(100) surface of Si₀.₅Ge₀.₅ in the 2×1 reconstruction with one H at each end of every dimer, etch step H2O2(g) → H2O (near the surface, with no covalent bond to it) + O (on a further Si and a further Si), with the surface's Si-Si parted (the first reaction of H2O2 near the Si-Ge back bond of (*Ge)2(*GeH)SiH), near the site: one Ge that starts bonded to Si at 2.39, Si at 2.40, Si at 2.44 and Ge at 2.45 Å, 1.22 nm² cell / r2SCAN+rVV10 (remark: its k-points omit Γ, so the gap may be too wide; one random arrangement of the alloy) / E_HOMO − E_vac of the slab before reaction: -5.06 eV / vacuum-referenced lowest unoccupied eigenvalue of the slab prior to the step: -3.38 eV